Simulation summary

A15 Nb3Si, +2% biaxial strain in the (001) plane
functional: rev-vdW-DF2
density of states N(E) averaged over approximately E_F ± 0.2 eV: 1.328 states/eV per atom

AgNi2VS4 (silver nickel vanadium sulfide) (No. 111), +1.2% uniaxial strain along [110]
functional: r2SCAN
lowest zone-centre optic mode frequency (negative when imaginary): 57.21 1/cm

WCu (P4/mmm)
functional: HSE06
remark: doubtful: it includes the strain energy of another functional's geometry
formation energy from the elements: 0.5 eV per atom

TiTaNb2 intermetallic (No. 216)
functional: TPSS
density of states N(E) averaged over approximately E_F ± 0.2 eV: 1.777 states/eV per atom
average electron speed at the Fermi level: 4.088 10⁵ m/s

WIr3 (Pm-3m)
functional: PBEsol
formation energy from the elements: -0.3 eV per atom

TaWMo2S8 (tantalum tungsten molybdenum sulfide) (No. 156), +1.5% biaxial strain in the (0001) plane, other dimensions held
functional: rVV10
remark: without LO-TO splitting
maximum zone-center phonon frequency (no LO-TO splitting): 426 1/cm

TaTiNb4Si4 (P4/m)
functional: PET-OMat-S (machine-learned potential)
Hill-averaged shear modulus G_H: 111.1 GPa
Young's modulus (Voigt–Reuss–Hill average): 277.8 GPa
Γ-point frequency of the computational cell's topmost phonon branch: 458.0 1/cm
energy of mixing ΔE_mix (reference states: TiNb2Si2 and TaNb2Si2, both in space group P4/mbm): -2.588 meV/atom
ν_VRH: 0.250
v_L (polycrystal): 6.686 km s⁻¹

RhPdO2 (rhodium palladium oxide) (No. 166), -3% uniaxial strain along [11-20]
functional: AM05
lowest zone-centre optic mode frequency (negative when imaginary): 139.3 1/cm

AuZn4 (I4/mmm)
functional: LDA
density of states N(E) averaged over approximately E_F ± 0.2 eV: 0.246 states/eV per atom

MgScInSi (magnesium scandium indium silicide) (No. 47), on the lattice of MgScInAl
functional: OFR2
calculated electronic band gap: 0.0 eV

ordered MgZnSn0.5Ge0.5O4 (No. 12)
functional: r²SCAN+D3(BJ)
mean electronic dielectric constant ε_∞: 3.640
n_∞ (orientational average): 1.908

Cu6ZnGa intermetallic (No. 187)
functional: LDA
density of states N(E) averaged over approximately E_F ± 0.2 eV: 0.290 states/eV per atom